DFT results

BeHg2SSe2 [Imm2, orthorhombic]
functional: sX-LDA
computed band gap: 0.63 eV

MgCd3Zn2Se6 [Cm, monoclinic], -1% biaxial strain parallel to (001)
functional: r²SCAN
lattice constant a: 15.45 Å
lattice constant b: 4.153 Å
lattice constant c: 10.13 Å
density: 5.122 g/cm³
mean distance to the nearest neighbour: 2.519 Å
shortest distance from Mg to its first shell of neighbours: 2.541 Å